YPtGa3 [I4mm] by r2SCAN meta-GGA → net magnetic moment μ 0.00 Bohr magnetons per atom
NaAlH4 [I41/a] by HSE06 hybrid DFT → net magnetic moment μ 0.00 Bohr magnetons per atom
Ca2CuAl [Fm-3m] by r²SCAN+rVV10 → net magnetic moment μ 0.00 Bohr magnetons per atom
Cd2V2O7 [P-1] by r2SCAN meta-GGA → net magnetic moment μ 0.00 Bohr magnetons per atom
Ga24HfSi5O48 [P2/m] by r²SCANh → net magnetic moment μ 0.00 Bohr magnetons per atom
Ir<sub>7</sub>N<sub>16</sub>Ni [#1] by HSEsol → net magnetic moment μ 0.00 Bohr magnetons per atom
Hg4SiS6 [Cc] by HSE06 hybrid DFT → net magnetic moment μ 0.00 Bohr magnetons per atom
Cu<sub>2</sub>Hf<sub>2</sub>In [#136] by r²SCAN+rVV10 (remark: the magnetic order is undecided) → net magnetic moment μ 0.08 Bohr magnetons per atom
Bi<sub>7</sub>InO<sub>32</sub>Sb<sub>8</sub> [#5] by r2SCAN meta-GGA → net magnetic moment μ 0.00 Bohr magnetons per atom
calcium thioaluminate [#74] by r2SCAN meta-GGA → net magnetic moment μ 0.00 Bohr magnetons per atom
BaSrTi2O6 [P4/mmm] by r²SCAN+rVV10 → net magnetic moment μ 0.00 Bohr magnetons per atom
Ca<sub>8</sub>Nb<sub>7</sub>O<sub>32</sub>Ta [#1] by r2SCAN meta-GGA → net magnetic moment μ 0.00 Bohr magnetons per atom
RbSrBO3 [P63/mmc] by r2SCAN meta-GGA → net magnetic moment μ 0.00 Bohr magnetons per atom
CaGa<sub>4</sub>Mg<sub>2</sub> [#139] by r2SCAN meta-GGA → net magnetic moment μ 0.00 Bohr magnetons per atom
Au<sub>3</sub>Ca<sub>7</sub> [#61] by r2SCAN meta-GGA → net magnetic moment μ 0.00 Bohr magnetons per atom
Be<sub>2</sub>P<sub>4</sub>SiSn [#82] by r2SCAN meta-GGA → net magnetic moment μ 0.00 Bohr magnetons per atom
Sc5Sb2Te2 [Cmce] by r²SCAN+rVV10 → net magnetic moment μ 0.00 Bohr magnetons per atom
CuFe<sub>2</sub>Ni<sub>9</sub> [#123] by r2SCAN meta-GGA → net magnetic moment μ 1.03 Bohr magnetons per atom
Fe<sub>2</sub>GaNi<sub>5</sub> [#69] by r2SCAN meta-GGA → net magnetic moment μ 1.04 Bohr magnetons per atom
MoIn31P32 [Cmm2] by r²SCAN+rVV10 → net magnetic moment μ 0.05 Bohr magnetons per atom
Cu<sub>4</sub>SSe<sub>5</sub> [#59] by r2SCAN meta-GGA → net magnetic moment μ 0.00 Bohr magnetons per atom
ScTe2 [P-3m1] by r²SCAN+rVV10 → net magnetic moment μ 0.00 Bohr magnetons per atom
PtSnTe [P213] by r2SCAN meta-GGA → net magnetic moment μ 0.00 Bohr magnetons per atom
As<sub>2</sub>Ni<sub>2</sub>Sc [#129] by r2SCAN meta-GGA → net magnetic moment μ 0.00 Bohr magnetons per atom